Computed values

Task: estimate the HSE06 ΔSCF on r2SCAN+rVV10 geometries result for an O atom (in Cl4HMoO; bonded to H and Mo; donating an H bond to O) of the adsorbed product of the step O-H* + MoOCl4 → O-MoCl4(OH)* on α-cristobalite SiO2(101) surface with 4.9 single silanol groups per nm² (coverage = 0.61/nm2) (remark: its lab check passed, but had no case like this; the product may have lower forms).
Answer: core-level O 1s binding energy (from the vacuum level of the adsorbate-free surface, calibrated to one measured line) 537.81 eV and core-level O 1s binding-energy shift (relative to the substrate's own line) -0.14 eV